The band of the Hf-N stretch of NH bonded to Hf and N (mixed with the skeletal bend at NH bonded to Hf and N; one mode per cell) at the reacting site after the step O-HfCl3* + N2H4 → O-HfCl2(NHNH2)* + HCl (earlier: HfCl4 binds at O-H and loses Cl as HCl) on hydroxylated (101) face of α-cristobalite SiO$_2$ with 4.9 OH nm⁻² present as single silanols (1.6 nm² per periodic cell) was studied in r2SCAN+rVV10 (remark: not checked against measurements; the product may have lower forms), where its IR intensity per cell with the field normal to the surface equals 11 km/mol.
Within rev-vdW-DF2, the band of the bend of SiH bonded to three Si (8 modes per cell) at the reacting site before the step Si-H* + RuCp2 → Si-Ru(C5H5)* + CpH on Si(100)-(2×1), with one H on each dimer atom (1.2 nm² cell) (remark: not checked against measurements) is found to have an IR intensity per cell with the field normal to the surface of 0.8 km/mol.
Within DFT-PBEsol, the band of the Mo-C stretch of C bonded to Mo and O (one mode per cell) at the reacting site after the step Mo(CO)6 → Mo(CO)5* + CO on HfO$_2$($\bar{1}$11) (monoclinic, hydroxylated, terminal OH 2.3/nm², bridging OH 2.3/nm²) (1.3 nm² per periodic cell) (remark: not checked against measurements; the product may have lower forms) is found to have an IR intensity per cell with the field normal to the surface of 2.1 km/mol.
The band of the rock of CH3 bonded to N (the 2nd highest in wavenumber of 4 such; one mode per cell) at the reacting site after the step N-H* + SiMe2(NMe2)2 → N-SiMe2(NMe2)* + HNMe2 on β-Si3N4(0001) with 6.0 NH2 and 6.0 NH per nm² (1.5 nm² cell) was studied in DFT-PBEsol (remark: not checked against measurements; the product may have lower forms; rough, from few k-points), where its in-plane IR intensity per cell (x + y) equals 1.8 km/mol.
The band of the bend of GeH bonded to three Ge (6 modes per cell) at the reacting site after the step Si2H6(g) → Si2H5* + H* (at two bonded surface atoms (bare Ge and bare Ge)) on H/Ge(110) (H-capped everywhere but the reacting site) (1.4 nm² per periodic cell) was studied in r2SCAN+rVV10 (remark: not checked against measurements; this method's intensities are noisy on Si and Ge, and weak ones by twofold or more; the product may have lower forms), where its IR intensity per cell with the field normal to the surface equals 2.7 km/mol.
The band of the Si-H stretch of SiH3 bonded to Si (the lower in wavenumber of 2 such; one mode per cell) at the reacting site after the step SiH4(g) → SiH3* + H* (at an atom of a step's edge and the lower terrace's nearest (bare Si and bare C); with very narrow terraces) on otherwise H-covered 4H-SiC(000-1) with bilayer steps (2.6 nm² per periodic cell) was studied in DFT-PBEsol (remark: not checked against measurements; the product may have lower forms), where its IR intensity per cell with the field normal to the surface equals 42 km/mol.
The band of the C-C stretch of CH bonded to two C and Ru (mixed with the bend of CH bonded to two C and Ru; the highest in wavenumber of 4 such; 2 modes per cell) at the reacting site after the step aniline → NHPh* + H* (aniline dissociates at a bond to H) on clean (0001) surface of ruthenium (1.0 nm² per periodic cell) was studied in DFT-PBEsol (remark: not checked against measurements; the product may have lower forms), where its IR intensity per cell with the field normal to the surface equals 1.4 km/mol.
Within rev-vdW-DF2, the band of the O-H stretch of OH bonded to two Al (the higher in wavenumber of 2 such; 3 modes per cell) at the reacting site before the step O-H* + HfI4 → O-HfI3* + HI on hydroxylated α-Al$_2$O$_3$(0001) with a bridging OH density of 15.3 nm⁻² (1.4 nm² per periodic cell) (remark: not checked against measurements) is found to have an IR intensity per cell with the field normal to the surface of 30 km/mol.
The band of the Al-F stretch of F bonded to Al (3 modes per cell) on AlN(0001), with three F for every four top Al atoms (1.0 nm² cell) was studied in r2SCAN+rVV10 (remark: not checked against measurements; the slab has an unscreened polarization field), where its IR intensity per cell with the field normal to the surface equals 150 km/mol.